Formula & Symmetry & Method & Result \\
\hline
NiRhAl$_2$ & P4/mmm & r2SCAN & enthalpy of formation -0.90 eV atom⁻¹ \\
In$_2$Ni & I4/mcm & MACE-MPA-0 (machine-learned potential) & G$_{VRH}$ 34.90 GPa; modulus of elasticity (Hill average) 90.13 GPa; second-order elastic constant C$_{11}$ 136.5 GPa; second-order elastic constant C$_{12}$ 66.01 GPa; second-order elastic constant C$_{13}$ 40.80 GPa; second-order elastic constant C$_{33}$ 97.01 GPa \\